Simulation summary

## Li2Ba2ZrSe4S (Cm)
DFT (r2SCAN) results
hole eff. mass (directional harmonic avg.): 0.600 m0
Γ-point frequency of the computational cell's topmost phonon branch: 410.4 1/cm
mixing energy relative to Li₂Ba₂ZrS₅ and Li₂Ba₂ZrSe₅ in the C2/m structure: 8.202 meV per atom

## tetragonal ZnY₆GeN₈ (P4̄2m)
DFT-PBEsol results
hole eff. mass (directional harmonic avg.): 1.646 m0
Hill-averaged shear modulus G_H: 28.46 GPa
Hill-averaged Young's modulus: 79.11 GPa
C11: 145.7 GPa
C12: 106.1 GPa

## Li2SnGeBr6 (R3)
DFT-PBEsol results
hole eff. mass (directional harmonic avg.): 0.909 m0
Hill-averaged shear modulus G_H: 7.08 GPa
Hill-averaged Young's modulus: 18.65 GPa
C11: 26.66 GPa
C12: 14.72 GPa

## monoclinic YHOSe (P2₁/m)
DFT (LDA) results
remark: doubtful
hole eff. mass (directional harmonic avg.): 0.793 m0

## hexagonal CdRbSb (P6₃/mmc)
MGGAC results
hole eff. mass (directional harmonic avg.): 0.159 m0

## BaHfN2 (I-42d)
DFT-PBEsol results
hole eff. mass (directional harmonic avg.): 0.797 m0
Hill-averaged shear modulus G_H: 30.56 GPa
Hill-averaged Young's modulus: 82.26 GPa
C11: 185.0 GPa
C12: 67.60 GPa

## trigonal Sn₂TiBa₃O₉ (P3̄m1)
DFT (r2SCAN) results
remark: doubtful
hole eff. mass (directional harmonic avg.): 1.111 m0

## tetragonal CdMgK₂As₂ (P4̄m2)
DFT-PBEsol results
remark: doubtful
hole eff. mass (directional harmonic avg.): 0.497 m0

## monoclinic Ga₃In₃Sb₂As₂P₂ (Cm)
DFT (r2SCAN) results
remark: doubtful: the gap is so narrow that the bands may be inverted
hole eff. mass (directional harmonic avg.): 0.086 m0

## monoclinic Li₃RbCsI₅ (Cm)
DFT (r2SCAN) results
hole eff. mass (directional harmonic avg.): 1.029 m0
Hill-averaged shear modulus G_H: 6.54 GPa
Hill-averaged Young's modulus: 16.68 GPa
Γ-point frequency of the computational cell's topmost phonon branch: 302.6 1/cm
mixing energy relative to Cs₂Li₃I₅ and Rb₂Li₃I₅ in the C2/m structure: 1.180 meV per atom
polycrystalline Poisson's ratio ν (Hill average): 0.275

## La2ZnPdO6 (R-3)
DFT (r2SCAN) results
hole eff. mass (directional harmonic avg.): 2.381 m0

## rhombohedral HfGa₂MgO₆ (R3)
r2SCAN+D3(BJ) results
remark: doubtful
hole eff. mass (directional harmonic avg.): 2.326 m0

## tetragonal ordered GaP₀.₈Sb₀.₂ (I4̄m2)
DFT-PBEsol results
hole eff. mass (directional harmonic avg.): 0.171 m0
Hill-averaged shear modulus G_H: 46.40 GPa
Hill-averaged Young's modulus: 115.7 GPa
C11: 148.5 GPa
C12: 26.68 GPa

## rhombohedral ScCsSe₂ (R3̄m)
DFT (r2SCAN) results
hole eff. mass (directional harmonic avg.): 0.429 m0

## GeSi3 (P-4m2)
DFT-PBEsol results
remark: doubtful: the gap is so narrow that the bands may be inverted
hole eff. mass (directional harmonic avg.): 0.186 m0

## Li3NbO4 (Imm2)
TASK results
remark: doubtful
hole eff. mass (directional harmonic avg.): 3.464 m0

## HfZrPt2S6Se2 (Cm)
BEEF-vdW results
hole eff. mass (directional harmonic avg.): 2.153 m0
mixing energy relative to ZrPtS₃Se and HfPtS₃Se in the P3m1 structure: 0.221 meV per atom

## monoclinic SnHf₃S₈ (P2)
MS-B86bl results
hole eff. mass (directional harmonic avg.): 0.415 m0
mixing energy relative to SnS₂ and HfS₂ in the Pbcn structure: 6.166 meV per atom

## rhombohedral LaAgTe₂ (R3̄m)
r2SCAN+D4 results
hole eff. mass (directional harmonic avg.): 0.517 m0

## rhombohedral Pb₃GeO₆ (R3̄)
DFT-PBEsol results
hole eff. mass (directional harmonic avg.): 1.023 m0
Hill-averaged shear modulus G_H: 50.76 GPa
Hill-averaged Young's modulus: 133.6 GPa
C11: 187.4 GPa
C12: 95.95 GPa

## Na4GaI3Cl2 (Cm)
DFT-PBEsol results
hole eff. mass (directional harmonic avg.): 2.113 m0
Hill-averaged shear modulus G_H: 9.90 GPa
Hill-averaged Young's modulus: 25.36 GPa
Γ-point frequency of the computational cell's topmost phonon branch: 172.6 1/cm
mixing energy relative to Na₄GaI₅ and Na₄GaCl₅ in the C2/m structure: 24.55 meV per atom
polycrystalline Poisson's ratio ν (Hill average): 0.281

## tetragonal Zn₄MgTe₄S (I4̄)
DFT-PBEsol results
hole eff. mass (directional harmonic avg.): 0.265 m0
Hill-averaged shear modulus G_H: 21.88 GPa
Hill-averaged Young's modulus: 57.42 GPa
C11: 75.07 GPa
C12: 35.86 GPa

## rhombohedral ZnGeSe₂ (R3m)
DFT (LDA) results
hole eff. mass (directional harmonic avg.): 0.609 m0

## Na4Br3F (Pm-3m)
DFT (r2SCAN) results
hole eff. mass (directional harmonic avg.): 1.451 m0

## LiNbO3-type TiMgO₃ (R3c)
WC results
hole eff. mass (directional harmonic avg.): 1.835 m0

## BaCaBi2O4I2 (Amm2)
DFT-PBEsol results
remark: doubtful: two programs disagree under PBEsol
hole eff. mass (directional harmonic avg.): 0.911 m0

## monoclinic ordered In₀.₆₂₅Al₀.₃₇₅P (Cm)
vdW-DF-cx results
hole eff. mass (directional harmonic avg.): 0.248 m0

## rhombohedral Mg₅SSe₃Te (R3m)
DFT-PBEsol results
hole eff. mass (directional harmonic avg.): 0.476 m0

## monoclinic CdZn₂PbSe₂Te₂ (Cm)
DFT-PBEsol results
hole eff. mass (directional harmonic avg.): 0.533 m0
Hill-averaged shear modulus G_H: 10.90 GPa
Hill-averaged Young's modulus: 29.90 GPa
Γ-point frequency of the computational cell's topmost phonon branch: 226.6 1/cm
polycrystalline Poisson's ratio ν (Hill average): 0.371
isotropic aggregate V_P: 2.838 km/s

## rhombohedral InSiTe₃ (R3̄)
r2SCAN+D3(BJ) results
hole eff. mass (directional harmonic avg.): 0.621 m0
Γ-point frequency of the computational cell's topmost phonon branch: 485.9 1/cm

## triclinic ordered Al₀.₂₅Ga₀.₇₅O (P1)
vdW-DF2 results
hole eff. mass (directional harmonic avg.): 0.603 m0
mixing energy relative to GaO and AlO in the Imm2 structure: -35.88 meV per atom

## trigonal RbGeSbBr₆ (P312)
DFT (r2SCAN) results
remark: doubtful
hole eff. mass (directional harmonic avg.): 5.363 m0